Simulation summary

Task: estimate the N12 result for TaNbGa (space group Fmm2).
Answer: D(E) averaged from about 0.4 eV below to about 0.4 eV above E$_{F}$ 0.849 states/eV per atom and mixing energy relative to Nb$_{2}$Ga and Ta$_{2}$Ga in the I4/mmm structure 1.014 meV atom⁻¹